Computed values

TiN(001)/m-ZrO2(010)/TiN(001) stack with 5.5 extra O atoms per nm², Zr atom (bonded to 7 O at 2.09 to 2.39 Å; 2.3 Å from the defect's centre; 3.1 Å into the monoclinic ZrO2(010) from the electrode's outer plane) at an O vacancy (2.0 Å into the monoclinic ZrO2(010) from the electrode's outer plane) in a stack by r2SCAN ΔSCF (remark: atoms' shifts narrowly missed their lab check; one small model of the interface; includes a wider rearrangement of the stack; atoms move off their sites; the defect has rebonded away from its first site; a final state screened by an electron from the metal, up to 1 eV under the poorly screened one; the oxide's binding energies are probably too high) => difference of the Zr 3d binding energy from that of gaseous ZrF4 (the solid's counted from the Fermi level, and the gas's from the vacuum level) -8.87 eV